{"formula": "Ba6NiCu", "sg": "P-31c", "case": "(10-10) surface, 13.2 Å film", "xc": "GGA-PBEsol", "electronic density of states near the Fermi level (within about 0.2 eV) [states/eV per atom]": 0.968}